Calculations on the etch step (*Si)3Si• + HF(g) → (*Si)3SiF + H(g) (the dangling bond taking F from HF) on Si(111) with one H bonded to every outermost Si atom (surface area of 1.15 nm² per cell) with rev-vdW-DF2//r²SCAN+rVV10 (remark: not checked against measurements) yield an adsorption energy before reaction (negative if bound) of -0.17 eV and a reaction energy (from the separated reactants to the separated products) of 0.29 eV.
Calculations on the reaction O-SiMe(OMe)2* + H2O → O-SiMe(OH)(OMe)* + MeOH (co-reactant's ligand exchange; following O-H* + SiMe(OMe)3 → O-SiMe(OMe)2* + MeOH; the grafted Si is bonded to one O of the surface) on amorphous SiO2 with 4.1 OH per nm² (1.45 nm² cell) with r²SCAN+rVV10 (remark: not checked against measurements; one patch of a glass that a learned potential made) yield an adsorption energy before reaction (negative if bound) of -0.55 eV, a reaction energy (from the separated reactants to the separated products) of 0.19 eV, a reaction energy (from the separated reactants to the separated products, at the best site found) of -0.08 eV, a reaction energy (from the separated reactants to the adsorbed products, before desorption) of -0.27 eV and a desorption energy of the gaseous product of 0.46 eV.
With RPBE//r²SCAN+rVV10, we obtain for the reaction SiCl2(g) → SiCl2* (addition to dangling bonds; the Si atom bridges the two sites) at the two atoms of one dimer (bare Ge and bare Ge) on otherwise Cl-passivated Si(001)-2×1 surface (A = 2.36 nm² per surface cell) (remark: not checked against measurements; one of the step's bonds has already formed) an adsorption energy before reaction (negative if bound) of -0.45 eV.